Computed values

CdO2Sr (#227), carriers: electrons, per-atom: 0.1 by r²SCAN => superconducting temperature with 0.1 electrons per atom in r2SCAN 34.1 K, superconducting temperature by anisotropic theory with 0.1 electrons per atom in r2SCAN 34.5 K, electron-phonon coupling λ with 0.1 electrons per atom in r2SCAN 3.69, logarithmic mean energy of the phonons that couple with 0.1 electrons per atom in r2SCAN 9.7 meV
ScSe3Si (#148), carriers: electrons, per-atom: 0.1 by r²SCAN => superconducting temperature with 0.1 electrons per atom in r2SCAN 0.0 K, superconducting temperature by anisotropic theory with 0.1 electrons per atom in r2SCAN 0.0 K, electron-phonon coupling λ with 0.1 electrons per atom in r2SCAN 0.12, logarithmic mean energy of the phonons that couple with 0.1 electrons per atom in r2SCAN 19.4 meV
orthorhombic GeS (Pnma), carriers: electrons, per-atom: 0.1 by r²SCAN => superconducting temperature with 0.1 electrons per atom in r2SCAN 15.9 K, superconducting temperature by anisotropic theory with 0.1 electrons per atom in r2SCAN 16.4 K, electron-phonon coupling λ with 0.1 electrons per atom in r2SCAN 1.50, logarithmic mean energy of the phonons that couple with 0.1 electrons per atom in r2SCAN 10.7 meV
β-arsenic tritelluride, carriers: electrons, per-atom: 0.1 by r²SCAN (remark: the doped crystal may be unstable) => superconducting temperature with 0.1 electrons per atom in r2SCAN 15.7 K, superconducting temperature by anisotropic theory with 0.1 electrons per atom in r2SCAN 16.3 K, electron-phonon coupling λ with 0.1 electrons per atom in r2SCAN 2.03, logarithmic mean energy of the phonons that couple with 0.1 electrons per atom in r2SCAN 7.6 meV
chalcopyrite-ordered As2GaIn, carriers: electrons, per-atom: 0.1 by r²SCAN => superconducting temperature with 0.1 electrons per atom in r2SCAN 2.0 K, superconducting temperature by anisotropic theory with 0.1 electrons per atom in r2SCAN 2.1 K, electron-phonon coupling λ with 0.1 electrons per atom in r2SCAN 0.62, logarithmic mean energy of the phonons that couple with 0.1 electrons per atom in r2SCAN 8.0 meV
C7MgSi7 (#156), carriers: electrons, per-atom: 0.1 by r²SCAN => superconducting temperature with 0.1 electrons per atom in r2SCAN 3.3 K, superconducting temperature by anisotropic theory with 0.1 electrons per atom in r2SCAN 4.3 K, electron-phonon coupling λ with 0.1 electrons per atom in r2SCAN 0.44, logarithmic mean energy of the phonons that couple with 0.1 electrons per atom in r2SCAN 46.2 meV
S3ScSm (#62), carriers: electrons, per-atom: 0.1 by r²SCAN => superconducting temperature with 0.1 electrons per atom in r2SCAN 0.0 K, superconducting temperature by anisotropic theory with 0.1 electrons per atom in r2SCAN 0.0 K, electron-phonon coupling λ with 0.1 electrons per atom in r2SCAN 0.24, logarithmic mean energy of the phonons that couple with 0.1 electrons per atom in r2SCAN 18.2 meV
BiCaNa (#216), carriers: electrons, per-atom: 0.1 by r²SCAN => superconducting temperature with 0.1 electrons per atom in r2SCAN 0.0 K, superconducting temperature by anisotropic theory with 0.1 electrons per atom in r2SCAN 0.0 K, electron-phonon coupling λ with 0.1 electrons per atom in r2SCAN 0.28, logarithmic mean energy of the phonons that couple with 0.1 electrons per atom in r2SCAN 10.9 meV
Cs3LiMgSe2I2 (I-4m2), carriers: electrons, per-atom: 0.1 by r²SCAN => superconducting temperature with 0.1 electrons per atom in r2SCAN 0.5 K, superconducting temperature by anisotropic theory with 0.1 electrons per atom in r2SCAN 1.3 K, electron-phonon coupling λ with 0.1 electrons per atom in r2SCAN 0.45, logarithmic mean energy of the phonons that couple with 0.1 electrons per atom in r2SCAN 7.3 meV
Ge4Si (#92), carriers: electrons, per-atom: 0.1 by r²SCAN => superconducting temperature with 0.1 electrons per atom in r2SCAN 7.0 K, superconducting temperature by anisotropic theory with 0.1 electrons per atom in r2SCAN 7.2 K, electron-phonon coupling λ with 0.1 electrons per atom in r2SCAN 0.82, logarithmic mean energy of the phonons that couple with 0.1 electrons per atom in r2SCAN 13.2 meV
InS3Sm (#62), carriers: electrons, per-atom: 0.1 by r²SCAN => superconducting temperature with 0.1 electrons per atom in r2SCAN 7.6 K, superconducting temperature by anisotropic theory with 0.1 electrons per atom in r2SCAN 8.1 K, electron-phonon coupling λ with 0.1 electrons per atom in r2SCAN 0.77, logarithmic mean energy of the phonons that couple with 0.1 electrons per atom in r2SCAN 15.8 meV
Ge5Si (Pbam), carriers: electrons, per-atom: 0.1 by r²SCAN => superconducting temperature with 0.1 electrons per atom in r2SCAN 3.7 K, superconducting temperature by anisotropic theory with 0.1 electrons per atom in r2SCAN 3.7 K, logarithmic mean energy of the phonons that couple with 0.1 electrons per atom in r2SCAN 10.7 meV